Calculated properties

At the HSE06@PBE level, MgNaHI2 (P2/m, monoclinic) shows a theoretical lowest direct band-gap energy E_dir of 3.993 eV.
According to HSE06@PBE, ordered PbZr0.5Hf0.5O3 (Pmm2, orthorhombic) has a theoretical lowest direct band-gap energy E_dir of 3.698 eV.
At the PBEsol level, YScInN3 (P3m1) shows a theoretical lowest direct band-gap energy E_dir of 1.990 eV.
According to HSE06, TiGeSiO6 (P2) has a theoretical lowest direct band-gap energy E_dir of 6.090 eV.